compound & system & functional & remark & result & expt. \\
\hline
NbO(100) [Pm-3m] on top of TlSbTe2(10-11) [R-3m] & - & r2SCAN+rVV10 & - & shortest distance across 2.84 Å; interface dipole -1.53 eV & - \\
MnPt(110) [P4/mmm] deposited on GaS(0001) [P6_3/mmc] & - & r2SCAN+rVV10 with HSE06 band edges & this method failed a lab check: a barrier's change between two metals on one substrate & electron barrier 0.45 eV; hole barrier 1.83 eV & - \\
Si0.75Ge0.25/Si0.3125Ge0.6875 heterojunction, (001) orientation, at the in-plane lattice constant of Si & - & HSE06 + SOC & - & electron barrier from the first layer into the second 0.169 eV; hole barrier from the first layer into the second -0.453 eV; computed first layer's gap 0.935 eV; computed second layer's gap 0.651 eV & - \\
R-3c InBO3(10-11) on R3m InGaZnO4(11-20) & - & r2SCAN+rVV10 & - & work of separation 1.10 J/m²; shortest distance across 1.98 Å; interface dipole 0.53 eV & - \\
Al0.0625Ga0.9375As/Al0.6875Ga0.3125As heterojunction, (001) orientation, at the in-plane lattice constant of GaAs & - & HSE06 + SOC & - & electron barrier from the first layer into the second 0.221 eV; hole barrier from the first layer into the second 0.360 eV; computed first layer's gap 1.373 eV; computed second layer's gap 1.954 eV & - \\
GaAs/GaAs0.875P0.125 on GaAs0.875P0.125(110) & - & HSE06 + SOC & - & electron barrier from the first layer into the second 0.047 eV; hole barrier from the first layer into the second 0.076 eV; computed first layer's gap 1.345 eV; computed second layer's gap 1.467 eV & - \\
I41/amd YSi2(001) on P4/nmm TmOI(001) & - & r2SCAN+rVV10 with HSE06 band edges & this method failed a lab check: a barrier's change between two metals on one substrate; 4f levels left out & electron barrier 1.59 eV; hole barrier 2.42 eV & - \\
LaZn/GaN(000-1) stack & - & r2SCAN with HSE06 band edges & this method failed its lab check & electron barrier 1.21 eV; hole barrier 1.94 eV & - \\
TiAlN2(001) [P4/mmm] [rock salt (100)] on top of InSb(100) [F-43m] & - & r2SCAN+rVV10 & - & shortest distance across 2.79 Å; interface dipole -2.48 eV & - \\
a-Al2O3 in contact with GaN & - & r2SCAN with hybrid band edges & a learned potential made the glass; this method failed a lab check: barrier for electrons & electron barrier 2.528 eV & the interface of GaN with Al2O3: conduction band offset 2.2 eV (Al2O3's edge is the higher, (0001) face, on GaN (0001), photoemission) \\
Ru3V/a-SiO2 interface & - & r2SCAN & a learned potential made the glass & effective work function 4.291 eV; work function of the parted electrode 4.292 eV; unrelaxed work of separation 1.220 J/m² & - \\
film of Pt(001) on LaAlO3(10−10) (rhombohedral perovskite structure) & - & r2SCAN+rVV10 & this method failed a lab check: a work of adhesion's change between two substrates & work of separation 1.30 J/m²; work of adhesion (at most twice the metal's surface energy) 1.30 J/m²; contact angle 119 degrees & - \\
Cd0.9375Mg0.0625S0.875Te0.125/Zn0.1875Cd0.8125S0.375Se0.625 heterojunction, (001) orientation, at the in-plane lattice constant of ZnS0.125Te0.875 & - & HSE06 + SOC & - & electron barrier from the first layer into the second -0.053 eV; hole barrier from the first layer into the second 0.015 eV; computed first layer's gap 1.708 eV; computed second layer's gap 1.670 eV & - \\
crystalline Zr3HfC4/a-HfSiO4 interface, with 2 interfacial O atoms per nm² & - & r2SCAN & a learned potential made the glass & work function of the parted electrode 4.442 eV; unrelaxed work of separation 2.513 J/m² & - \\
F-43m ZnSe(100) on P-3m1 BaMg2Sb2(0001) & - & r2SCAN+rVV10 with HSE06 band edges & - & valence offset (film less substrate) -1.06 eV; conduction offset (film less substrate) 0.11 eV & - \\
ScSn2/GaAs(001) stack & - & r2SCAN with HSE06 band edges & this method failed its lab check & electron barrier 0.20 eV; hole barrier 1.02 eV & - \\
film of In(101) on AlN(11−20) (wurtzite structure) & - & r2SCAN+rVV10 with HSE06 band edges & - & electron barrier 2.62 eV & - \\
Mo3Si/Si(001) stack, with segregated Bi & - & r2SCAN & - & interface energy 1.57 J/m² & - \\
IrSn/a-HfO2 interface & - & r2SCAN & a learned potential made the glass & work function of the parted electrode 4.422 eV; unrelaxed work of separation 0.508 J/m² & - \\
PaIr3(100) [Pm-3m] on top of Co2B(101) [I4/mcm] & - & r2SCAN+rVV10 & - & work of separation 4.73 J/m²; shortest distance across 2.17 Å; contact potential 0.65 eV & - \\
a-Ga0.9Sc0.1O0.91N0.39 in contact with 4H-SiC & - & r2SCAN with hybrid band edges & a learned potential made the glass; this method failed a lab check: barrier for electrons & electron barrier -1.095 eV & - \\
crystalline Ti3Mg/a-Al2O3 interface & - & r2SCAN with HSE06 band edges & a learned potential made the glass; doubtful & hole barrier 4.867 eV & - \\
amorphous Ga0.9Si0.1O1.55 on Si & - & dielectric-dependent PBE0 & a learned potential made the glass; this method failed its lab check & computed insulator gap 5.164 eV & - \\
P63/mmc VP(10-10) on P63/mmc MoTe2(0001) & - & r2SCAN+rVV10 with HSE06 band edges & this method failed a lab check: a barrier's change between two metals on one substrate & electron barrier 0.63 eV; hole barrier 0.57 eV & - \\
Ag3Sn(001) [Pmmn] deposited on AgCu2PS4(110) [Pmn2_1] & - & r2SCAN+rVV10 with HSE06 band edges & this method failed a lab check: a barrier's change between two metals on one substrate & electron barrier 1.41 eV; hole barrier 1.09 eV & - \\
interfacial B_Ge or B_Si defect in the Si0.5Ge0.5/Si(111) heterostructure & incorporated dose: 1.95x10^14 at/cm2 & HSE06 & the alloy is an ordered stand-in & segregation energy (from the interior of Si) -0.29 eV; segregation energy (from the interior of Si0.5Ge0.5) 0.07 eV; partition energy (inside Si0.5Ge0.5 less inside Si) -0.36 eV & - \\
vertical MoSi2N4/BiI3 heterostructure of monolayers & - & r2SCAN+rVV10 & - & binding energy 13.55 meV/Å²; spacing 3.534 Å; interface dipole -0.063 eV & - \\
InF3(01-12) [R-3c] on top of CoCr2O4(111) [Fd-3m] & - & r2SCAN+rVV10 & - & work of separation 1.27 J/m²; shortest distance across 1.98 Å; interface dipole -0.08 eV & - \\
Amm2 BaTiO3(010) on P61 In2Se3(10-10) & - & r2SCAN+rVV10 & - & work of separation 0.67 J/m²; shortest distance across 2.10 Å; interface dipole -1.33 eV & - \\
Ga2AsP(112) [P-4m2] [zincblende (110)] deposited on Cu3TaS4(110) [P-43m] & - & r2SCAN+rVV10 with HSE06 band edges & - & valence offset (film less substrate) 1.05 eV; conduction offset (film less substrate) -0.04 eV & - \\
Pm-3m PrCd(100) on Fm-3m CdO(100) & - & r2SCAN+rVV10 & - & shortest distance across 2.30 Å; interface dipole -0.34 eV & - \\
ZnSe(100) [F-43m] deposited on GaAs(100) [F-43m], fit 2 & - & r2SCAN+rVV10 & - & valence offset (film less substrate) -0.45 eV & the interface of GaAs with ZnSe: valence band offset 0.96 eV (in size) \\